Calculations on SrCaCr$_{2}$O$_{8}$ in I-4m2, tetragonal with PET-OMAD-S (machine-learned potential) yield a frequency of the lowest Γ-point optical mode (negative values denote imaginary frequencies) of 50.37 1/cm. Calculations on FeNi$_{5}$ in Cmmm, orthorhombic with MEAM (force field) yield a frequency of the lowest Γ-point optical mode (negative values denote imaginary frequencies) of 170.3 1/cm. With PET-OMat-S (machine-learned potential), we obtain for HfV$_{3}$Mo$_{2}$Ge$_{4}$ in Amm2, orthorhombic a frequency of the lowest Γ-point optical mode (negative values denote imaginary frequencies) of 84.41 1/cm. With MACE-MPA-0 (machine-learned potential), we obtain for Zr$_{2}$ZnAl in Pmmm, orthorhombic a frequency of the lowest Γ-point optical mode (negative values denote imaginary frequencies) of 97.46 1/cm. With Stillinger-Weber (force field), we obtain for Hg2Zn4S3Se3 in P3m1 a frequency of the lowest Γ-point optical mode (negative values denote imaginary frequencies) of 32.27 1/cm. Calculations on NbPtNi$_{2}$Al$_{4}$ in R3m, rhombohedral with SevenNet-0 (machine-learned potential) yield a frequency of the lowest Γ-point optical mode (negative values denote imaginary frequencies) of 77.63 1/cm. With DFT-PBEsol, we obtain for ScHfIn$_{4}$ in F-43m, cubic a frequency of the lowest Γ-point optical mode (negative values denote imaginary frequencies) of -52.43 1/cm, a R at 589 nm of 65.06 %, an extinction coefficient k at 589 nm of 4.515, a refractive index at a wavelength of 193 nm of 0.585 and an extinction coefficient k at 193 nm of 2.400. With PET-OMat-S (machine-learned potential), we obtain for WNi$_{5}$Al$_{4}$ in P4/mmm, tetragonal a frequency of the lowest Γ-point optical mode (negative values denote imaginary frequencies) of 78.61 1/cm. With PET-OMat-S (machine-learned potential), we obtain for SrCaCo$_{2}$In$_{8}$ in Pmm2, orthorhombic a frequency of the lowest Γ-point optical mode (negative values denote imaginary frequencies) of 46.53 1/cm. With PET-MAD-S 1.6 (machine-learned potential), we obtain for CaPt2AlGa in P4/nmm a frequency of the lowest Γ-point optical mode (negative values denote imaginary frequencies) of 47.76 1/cm. Calculations on Pb$_{2}$Zn$_{3}$SeTe$_{4}$ in Immm, orthorhombic with SevenNet-0 (machine-learned potential) yield a frequency of the lowest Γ-point optical mode (negative values denote imaginary frequencies) of -102.6 1/cm. Calculations on Sr$_{3}$As$_{2}$ in Immm, orthorhombic with DFT-r2SCAN yield a frequency of the lowest Γ-point optical mode (negative values denote imaginary frequencies) of 69.81 1/cm. Calculations on YInPb$_{2}$O$_{7}$ in Imma, orthorhombic with DFT-HSE06 yield a frequency of the lowest Γ-point optical mode (negative values denote imaginary frequencies) of -41.95 1/cm. With PET-OMat-S (machine-learned potential), we obtain for FeRu$_{2}$Co$_{2}$Pt$_{4}$ in Cm, monoclinic a frequency of the lowest Γ-point optical mode (negative values denote imaginary frequencies) of 82.49 1/cm. With DFT-PBEsol, we obtain for Ba$_{3}$SrGe$_{2}$O$_{6}$ in P-3m1, trigonal a frequency of the lowest Γ-point optical mode (negative values denote imaginary frequencies) of -107.0 1/cm, a relative permittivity ε$_{r}$ (electronic contribution, averaged over directions) of 4.570, a long-wavelength index of refraction (isotropic average) of 2.138 and a birefringence Δn (n$_{e}$ − n$_{o}$) of -0.001. With DFT-r2SCAN, we obtain for Li2CaMgCl6 in R3 a frequency of the lowest Γ-point optical mode (negative values denote imaginary frequencies) of 94.46 1/cm.